Simulation summary

At the PBE+D3(BJ) level, ordered Sn0.25Ge0.5Si0.25O2 (space group C2/m, monoclinic) (+1% uniaxial strain parallel to [001]) shows a mean electron effective mass of 0.25 m_e. At the GLLB-SC level, ordered Hf0.25Ti0.75O2 (space group Cmmm, orthorhombic) (remark: doubtful) shows a mean electron effective mass of 1.13 m_e. According to DFT (PBE), ordered LiTa0.5Nb0.5O3 (space group P4/m, tetragonal) (at 5 gigapascals) has a mean electron effective mass of 0.46 m_e. According to r2SCAN meta-GGA, O6Si2Ti (space group C2, monoclinic) (+1% uniaxial strain parallel to [010]) (remark: doubtful) has a mean electron effective mass of 5.94 m_e. According to DFT (PBE), ordered In0.75Ga0.25N (space group C2/m, monoclinic) ((001) in-plane biaxial strain of -0.8%) has a mean electron effective mass of 0.09 m_e. According to DFT-LDA, SnPbSSe (space group P3m1) has a mean electron effective mass of 0.32 m_e. According to WC, LiNbO3-type MgO3Si ((0001) in-plane biaxial strain of +2.4%) has a mean electron effective mass of 0.40 m_e. At the DFT (PBEsol) level, AlN2Y (space group P-6m2, hexagonal) shows a mean electron effective mass of 0.14 m_e. According to DFT-LDA, ordered Zn0.5Hg0.5I2 (space group P-4m2, tetragonal) has a mean electron effective mass of 0.20 m_e. At the r2SCAN meta-GGA level, Cl6InLiTl2 (space group P4/mmm, tetragonal) shows a mean electron effective mass of 0.60 m_e. According to DFT-LDA, In7GaP6As2 (space group Pm) has a mean electron effective mass of 0.03 m_e. According to DFT-LDA, a nanosheet of GeSSe (lattice parameters set to SnSSe values) has a mean electron effective mass of 0.33 m_e. At the TPSS level, INa (space group Fm-3m, cubic) ((111) in-plane biaxial strain of +0.5%) shows a mean electron effective mass of 0.28 m_e. According to DFT (PBEsol), ordered Hf0.5Ti0.5O2 (space group Pmn21, orthorhombic) has a mean electron effective mass of 1.01 m_e. According to DFT (PBE), ordered HfSn0.5Si0.5O4 (space group Cmm2, orthorhombic) ((010) in-plane biaxial strain of -0.75%) has a mean electron effective mass of 0.45 m_e. According to DFT-LDA, InAl2Sb2As (space group P3m1) (at 6 GPa) has a mean electron effective mass of 0.08 m_e.